{"compound": "second activated complex formed as HCl splits the gallium–nitrogen bond of Ga(OH)2(H2O)-NH2 (a cluster mimicking GaN) in aqueous solution", "system": "3 further explicit waters, etchant at 1 mol/L, its parts already together, a path on which the metal first binds the new group; at this point: Ga-N breaks", "method": "B3LYP-D4/C-PCM", "Ga–N distance to the leaving group [Å]": 3.019, "absolute value of the imaginary frequency [1/cm]": 139}
{"compound": "gaseous Ga(NMe3)", "system": "name: (trimethylamine)gallium", "method": "ωB97X-D3(BJ)", "d(Ga–N) [Å]": 2.354}
{"compound": "second transition state in the aqueous cleavage of the Ga-N bond of [Ga(OH)3-NH2]⁻ (a cluster model of GaN in an alkali) by H3PO4", "system": "3 further explicit waters, etchant at 1 mol/L, a path on which the metal first binds the new group; at this point: Ga-N breaks", "method": "B3LYP-D4/C-PCM", "Ga–N distance to the leaving group [Å]": 2.987, "absolute value of the imaginary frequency [1/cm]": 127}